Calculated properties

GeSi11 in P3m1, point defect Sb_{Ge}, 1 in 4 by optB88-vdW (remark: doubtful: it includes the strain energy of another functional's geometry) → substitution energy 1.16 eV
NaBiTe2 in R-3m, Sn substituting for Bi, 1 in 7 by PET-OMat-S (machine-learned potential) → substitution energy 0.20 eV
In5P3As2 in Cm, point defect Sb_{As} (site 2 of 2), 1 in 6 by DFT-PBEsol → substitution energy 0.48 eV
MnFe2Al in I4/mmm, W substituting for Mn, 1 in 8 by DFT-PBEsol → substitution energy -0.35 eV
Ba3ZrTi2O9 in Cmm2, point defect F_{O} (next to 2 Ti), 1 in 18 by optB88-vdW (remark: doubtful: it includes the strain energy of another functional's geometry) → substitution energy -0.17 eV
palladium diselenide (PdSe2) in Pa-3, point defect P_{Se}, 1 in 16 by DFT-PBE (remark: doubtful: it includes the strain energy of another functional's geometry) → substitution energy -0.17 eV
SnBiSbSe4 in R3m, Cl substituting for Se (next to 3 Bi and 3 Sb), 1 in 16 by DFT (LDA) → substitution energy -0.34 eV
AlGa3Sb4 in P-43m, point defect Sn_{Ga}, 1 in 12 by DFT-r2SCAN (remark: doubtful) → substitution energy 1.20 eV
magnesium acetylide (MgC2) in I4/mmm, point defect N_{C}, 1 in 16 by PET-OMat-S (machine-learned potential) → substitution energy -1.29 eV
AuGaAl in R-3m, point defect Pt_{Au}, 1 in 8 by DFT-PBEsol (remark: doubtful) → substitution energy -1.14 eV
Si7Ge in P-43m, Sn substituting for Ge, 1 in 4 by DFT-PBEsol → substitution energy 0.51 eV
InGaN2 in R3m, point defect Pb_{Ga}, 1 in 7 by MACE-MPA-0+D3(BJ) (machine-learned potential) → substitution energy 2.47 eV
AlGaP2 in P-4m2, point defect As_{P}, 1 in 16 by DFT-PBEsol → substitution energy 0.27 eV
In3AsSb2 in Cm, point defect Te_{Sb}, under +2.25% of biaxial strain in the (001) plane, 1 in 10 by DFT-PBEsol (remark: doubtful) → substitution energy -0.32 eV
germanium selenide (GeSe), point defect Sb_{Se} in a sheet, 1 in 18 by PET-OMat-S (machine-learned potential) → substitution energy 1.31 eV
Hf2TiNbN4 in P2/m, point defect Zr_{Hf} (site 2 of 2), 1 in 8 by PET-OMat-S (machine-learned potential) → substitution energy 0.16 eV